compound & symmetry & system & method & remark & result \\
\hline
O-vacancy center plus extra H in the near-interface region of the HfO$_2$/Ge(001) structure & - & interface 1 (upper Ge(001) against HfO$_2$) + 0.4 Å into a-HfO$_2$ & HSE06 hybrid DFT & one site in one model; includes a wider rearrangement of the stack; not checked against measurements & binding energy (positive if bound) relative to interstitial H 1.4 Å into the amorphous HfO2 (Fermi level at the VBM of Ge) 0.47 eV \\
α-aluminum(III) oxide & R-3c, #167 & $\mathrm{Ca_{Al}}$-$\mathrm{Zr_{Al}}$, charge 0, atom: Ca with 6 O at 2.06 to 2.36 Å, part of the defect & r2SCAN meta-GGA & - & Bader charge of Ca (ground state) 1.49 e \\
dinickel silicide & Pnma, #62 & V_Si–He complex, He adjacent to 10 Ni & r2SCAN meta-GGA & - & shortest He-Ni distance 2.29 Å; distance of He from the nearest ideal Si site (a vacated one) 0.06 Å \\
SiH$_2$I* → SiH$_2$* + I* on Si/Ti-terminated Ti$_5$Si$_3$(0001) & - & - & optB88-vdW//rev-vdW-DF2 & not checked against measurements; the program warned about an electronic state & reaction energy (each species adsorbed separately) -1.04 eV \\